Simulation summary

At the r2SCAN level, La on Si's site in ZrSiO4 (I41/amd) shows a distance from the La atom to its nearest neighbour, O (charge -1) of 2.13 Å and a displacement of the La atom from the lattice site (charge -1) of 0.84 Å.

According to DD-RSH-CAM, a La atom occupying a W lattice site (La_W) in WO₃ (No. 14) (remark: this charge state isn't settled) has a distance from the La atom to its nearest neighbour, O (charge +3) of 2.20 Å, a displacement of the La atom from the lattice site (charge +3) of 0.36 Å, a distance from the La atom to its nearest neighbour, O (charge +1) of 2.29 Å, a displacement of the La atom from the lattice site (charge +1) of 0.73 Å, a distance from the La atom to its nearest neighbour, O (charge -1) of 2.23 Å and a displacement of the La atom from the lattice site (charge -1) of 0.49 Å.

According to HSE06, a La atom occupying a Sn lattice site (La_Sn) in rutile SnO₂ has a distance from the La atom to its nearest neighbour, O (charge +1) of 2.19 Å, a displacement of the La atom from the lattice site (charge +1) of 0.57 Å, a distance from the La atom to its nearest neighbour, O (charge 0) of 2.25 Å, a displacement of the La atom from the lattice site (charge 0) of 0.34 Å, a distance from the La atom to its nearest neighbour, O (charge -1) of 2.27 Å and a displacement of the La atom from the lattice site (charge -1) of 0.25 Å.

According to r2SCAN, La on Hf's site in HfO2 (Pca21) has a distance from the La atom to its nearest neighbour, O (charge +1) of 2.21 Å, a displacement of the La atom from the lattice site (charge +1) of 0.25 Å, a distance from the La atom to its nearest neighbour, O (charge 0) of 2.21 Å, a displacement of the La atom from the lattice site (charge 0) of 0.13 Å, a distance from the La atom to its nearest neighbour, O (charge -1) of 2.22 Å and a displacement of the La atom from the lattice site (charge -1) of 0.14 Å.

At the DD-RSH-CAM level, La on Ta's site in B-Ta2O5 (C2/c) shows a distance from the La atom to its nearest neighbour, O (charge +4) of 2.22 Å, a displacement of the La atom from the lattice site (charge +4) of 0.57 Å, a distance from the La atom to its nearest neighbour, O (charge +3) of 2.23 Å, a displacement of the La atom from the lattice site (charge +3) of 0.53 Å, a distance from the La atom to its nearest neighbour, O (charge +2) of 2.24 Å and a displacement of the La atom from the lattice site (charge +2) of 0.42 Å.

At the r2SCAN level, La on Ge's site in alpha-quartz GeO2 (P3121) (remark: this charge state isn't settled) shows a distance from the La atom to its nearest neighbour, O (charge +3) of 2.20 Å, a displacement of the La atom from the lattice site (charge +3) of 2.08 Å, a distance from the La atom to its nearest neighbour, O (charge +1) of 2.21 Å, a displacement of the La atom from the lattice site (charge +1) of 1.45 Å, a distance from the La atom to its nearest neighbour, O (charge 0) of 2.22 Å and a displacement of the La atom from the lattice site (charge 0) of 0.58 Å.

At the DD-RSH-CAM level, La on Al's site in MgAl2O4 spinel (Fd-3m) (remark: this charge state isn't settled) shows a distance from the La atom to its nearest neighbour, O (charge +2) of 2.20 Å, a displacement of the La atom from the lattice site (charge +2) of 0.06 Å, a distance from the La atom to its nearest neighbour, O (charge +1) of 2.22 Å, a displacement of the La atom from the lattice site (charge +1) of 0.07 Å, a distance from the La atom to its nearest neighbour, O (charge 0) of 2.28 Å and a displacement of the La atom from the lattice site (charge 0) of 0.01 Å.

At the DD-RSH-CAM level, a La atom occupying a Be lattice site (La_Be) in bromellite (BeO) (remark: this charge state isn't settled) shows a distance from the La atom to its nearest neighbour, O (charge +2) of 2.12 Å, a displacement of the La atom from the lattice site (charge +2) of 0.06 Å, a distance from the La atom to its nearest neighbour, O (charge +1) of 2.13 Å, a displacement of the La atom from the lattice site (charge +1) of 0.06 Å, a distance from the La atom to its nearest neighbour, O (charge 0) of 2.19 Å and a displacement of the La atom from the lattice site (charge 0) of 0.10 Å.

According to r2SCAN, a La atom occupying a Si lattice site (La_Si) in sinoite (Si₂ON₂) (remark: this charge state isn't settled) has a distance from the La atom to its nearest neighbour, O (charge +3) of 2.20 Å, a displacement of the La atom from the lattice site (charge +3) of 2.48 Å, a distance from the La atom to its nearest neighbour, O (charge +1) of 2.13 Å and a displacement of the La atom from the lattice site (charge +1) of 1.91 Å.

According to HSE06, a La atom occupying a Ga lattice site (La_Ga) in ZnInGaO₄ (No. 160) has a distance from the La atom to its nearest neighbour, O (charge +1) of 2.21 Å, a displacement of the La atom from the lattice site (charge +1) of 0.15 Å, a distance from the La atom to its nearest neighbour, O (charge 0) of 2.21 Å and a displacement of the La atom from the lattice site (charge 0) of 0.10 Å.

At the HSE06 level, La on Zr's site in ZrO2 (Pca21) shows a distance from the La atom to its nearest neighbour, O (charge +1) of 2.31 Å, a displacement of the La atom from the lattice site (charge +1) of 0.22 Å, a distance from the La atom to its nearest neighbour, O (charge -1) of 2.24 Å and a displacement of the La atom from the lattice site (charge -1) of 0.13 Å.

According to r2SCAN, a La atom occupying an Al lattice site (La_Al) in yttrium aluminum garnet (Y₃Al₅O₁₂) (Wyckoff 16a site, 6-fold coordinated by O, mean neighbour distance 1.92 Å) (remark: this charge state isn't settled) has a distance from the La atom to its nearest neighbour, O (charge -1) of 2.29 Å and a displacement of the La atom from the lattice site (charge -1) of 0.09 Å.